Calculated properties

Q: What does r2SCAN molecular dynamics give for the recoil ejection of HfF from the surface of initially bare amorphous HfO2 surface with O replaced by 2 F (2.5 per nm²) (HfF kicked as a whole normal to and out of the surface, 2 Hf-O and 2 Hf-F bonds to the surface, Hf lying 1.83 Å below the top atom, 1.19 nm² lateral cell, 0 K) (remark: not checked against measurements; it probably comes clear as an ion, and the cost of making it neutral is counted; a learned potential made the glass)?
A: The estimated outward kinetic energy of the ejected HfF3O after a recoil of 17.18 eV is 1.04 eV.